Simulation summary

| crystal | space group | system | method | remark | result |
|---|---|---|---|---|---|
| a-InGaZnO (In:Ga:Zn = 4:2:3) | - | Zn atom (bonded to 4 O at 1.86 to 2.02 Å), non-defective cell, melt-quench realization 2 | HSE06 on r²SCAN geometries | such values missed their lab check; a learned potential made the glass | ⁶⁷Zn quadrupolar coupling constant C_Q -28.7 MHz |
| Sn–N bond-breaking step in wet etching of surface-oxidized tin nitride by aqueous HF with H3O⁺ (Sn(OH)3-NHSn(OH)3 cluster) | - | reactants plus 3 explicit H2O, preformed etchant complex conc. 1 M, incoming group attaches to the metal first | LC-ωPBE-D3(BJ)/SMD//B3LYP-D4 | this method missed its lab check; includes the metal's uptake of water; the metal may hold too few waters; forms with a further bridge, which can be much lower, were left out | ΔG(separated reactants → reactant complex) at 25 °C -105.8 kJ/mol; ΔG of TS1 for Sn-F bond formation at 25 °C with respect to the separate reactants -89.8 kJ/mol; Gibbs free energy of the intermediate (bond intact, new non-water ligand on the metal) relative to the separated reactants at 25 °C -161.8 kJ/mol; G_rel(TS2) at 25 °C (Sn–N bond rupture, isolated reactants = 0) -78.6 kJ/mol; relative Gibbs energy of the post-reaction complex (25 °C, separated reactants as zero) -160.8 kJ/mol |
| gaseous B(CO) | - | name: carbonylboron | ωB97X-D3(BJ) | - | zero-point energy E_ZP 0.263 eV |
| the reaction NH3* → NH2* + H* on Ru(0001) precovered with 1.3 chd per nm² | - | 1.59 nm² cell, chd: 1,3-cyclohexadiene | RPBE//rev-vdW-DF2 | the search may have missed a lower arrangement of the layer; the clean surface's cell may differ in width | change in apparent activation energy relative to the clean surface, both measured from the gas phase 0.14 eV |
| amorphous HfO2 with 6.7×10¹⁴ OH/cm² | - | reaction [C4H9S]* + Hf(NMe2)4 → NMe2* + [C4H9S]Hf(NMe2)3 (Hf(NMe2)4 = tetrakis(dimethylamido)hafnium) at a full inhibitor layer of butanethiol (bound by BuSH + OH* → C4H9S* + H2O; 3.3 per nm²), less one molecule per cell,, 1.19 nm² periodic slab model | rev-vdW-DF2//r²SCAN+rVV10 | not checked against measurements; from a constrained structure, not a true saddle; one patch of a glass that a learned potential made; the products lie above the transition state; the top may be a constrained point on the way into the layer | transition-state energy relative to the separated reactants -0.17 eV |
| otherwise adsorbate-free Si(001) 2×1 surface with one As atom in the subsurface directly under the adsorption site | - | reaction H* + H* → H2(g) (recombinative desorption) at the two atoms of one dimer (Si-H and Si-H), 2.36 nm² simulation cell | r²SCAN+rVV10 | not checked against measurements | reaction energy including product desorption 2.14 eV; energy of reaction to the adsorbed products (desorption not included) 2.09 eV; energy cost of desorbing the gaseous product from the surface 0.06 eV |
| gaseous V(SH)2⁻ | - | quintet, anion of: bis(sulfanyl)vanadium | PBE0-D3(BJ)//ωB97X-D3(BJ) | the triplet is spin-contaminated, so the true gap may differ much | ΔE_elec(triplet − quintet) 0.61 eV |
| organosilicate glass (SiCOH) with CH3/Si = 1 (Si22C22O33H66 model) | - | one CH4 molecule, at one supercell's bottleneck, with a closest H–H contact of 2.06 Å and its centre 1.88 Å from the nearest atom of the empty host | transition-state theory on r²SCAN+rVV10 | not checked against measurements; the glass is a bond-switching model; what the saddle joins is unconfirmed; the top is approximate, as no saddle converged; uncertain by an order of magnitude or more; a real film may be far more permeable | decadic logarithm of the gas permeability coefficient in mol·m⁻¹·s⁻¹·Pa⁻¹ for that cell at infinite dilution and 25 °C -20.0; decadic logarithm of the gas permeability coefficient in mol·m⁻¹·s⁻¹·Pa⁻¹ for that cell at infinite dilution and 200 °C -17.8; decadic logarithm of the gas permeability coefficient in mol·m⁻¹·s⁻¹·Pa⁻¹ for that cell at infinite dilution and 400 °C -16.6 |
| the gas-phase dissociative ionization e⁻ + CClBr2 → CClBr + Br⁺ + 2 e⁻ | - | - | r²SCAN-D4//ωB97X-D3(BJ) | not checked against measurements | thermochemical onset at 0 K 14.27 eV |
| clean Si0.25Ge0.75(001)-2×1 | - | band of the antisymmetric Si-Cl stretch of Cl bonded to Si (one mode per cell) at the reacting site after the step SiH2Cl2(g) → SiHCl2* + H* (at the two atoms of one dimer (bare Si and bare Si)), slab model with a cell area of 2.5 nm² | r²SCAN+rVV10 | not checked against measurements; this method's intensities are noisy on Si and Ge, and weak ones by twofold or more; the product may have lower forms | per-cell infrared absorption intensity for light polarized normal to the surface 0.7 km/mol |
| electron-impact ion-pair formation from gas-phase SiH2(NH2) yielding SiH2⁺ and NH2⁻ | - | - | r²SCAN-D4//ωB97X-D3(BJ) | not checked against measurements | thermochemical onset at 0 K 11.98 eV |
| free pair of neutral yttrium and niobium atoms | - | lowest state found, E(AB) − E(A) − E(B) | scalar-relativistic ωB97M-V | not checked against measurements | interaction energy ΔE_int at 0.8 Å 492.4 eV; interaction energy ΔE_int at 0.9 Å 310.8 eV; interaction energy ΔE_int at 1 Å 197.6 eV; interaction energy ΔE_int at 1.1 Å 125.3 eV; interaction energy ΔE_int at 1.2 Å 79.97 eV; interaction energy ΔE_int at 1.3 Å 50.45 eV |
| gas-phase dissociation SiMe2(SiH3) → SiMe2 + SiH3 | - | - | PBE0-D3(BJ)//ωB97X-D3(BJ) | not checked against measurements | bond cleavage energy at 0 K 2.46 eV |
| first transition state in the aqueous cleavage of the Si-N bond of Si(NH2)3-NHSiH3 (a cluster model of silicon nitride) by HF2⁻ with NH4⁺ | - | 3 further explicit waters, etchant at 1 mol/L, its parts already together, associative path; at this point: Si-F forms | B3LYP-D4/C-PCM | - | interatomic distance r(Si-N) for the bond to the departing group 1.710 Å; imaginary-mode frequency ν_i (magnitude) 106 cm^-1; Si···F distance for the bond being formed 2.396 Å; ∠(incoming group···central atom–leaving group) 78 degrees |
| W (wolfram) | Im-3m, cubic | Ru solute substituting for W at the 71° mixed dislocation with Burgers vector 1/2⟨111⟩, b = 1/2⟨111⟩, ξ ∥ ⟨111⟩, (110) glide plane, defect repeated periodically every 8.2 Å along the line | PBEsol | - | distance between Ru and its closest neighboring atom at the core 2.45 Å; net charge of Ru at the dislocation core from Löwdin population analysis 0.16 e; distance of the lowest-energy site from the dislocation core centre 1.3 Å; excess Voronoi volume of the lowest-energy site, evaluated in the undecorated dislocation core -3.1 % |
| free-standing (011) slab of monoclinic (P21/c) Hf0.5Zr0.5O2 with 8 cation layers | - | Hf and Zr planes interleaved one by one, 2×1 periodic cell, both faces bare | r²SCAN+rVV10 | this method missed its lab check | interlayer relaxation between cation layers 1 and 2 relative to the bulk (numbered from the surface, averaged over both faces) -17.4 %; interlayer relaxation between cation layers 2 and 3 relative to the bulk (numbered from the surface, averaged over both faces) 6.1 %; interlayer relaxation between cation layers 3 and 4 relative to the bulk (numbered from the surface, averaged over both faces) -3.5 %; interlayer relaxation between cation layers 4 and 5 relative to the bulk (numbered from the surface, averaged over both faces) 1.7 % |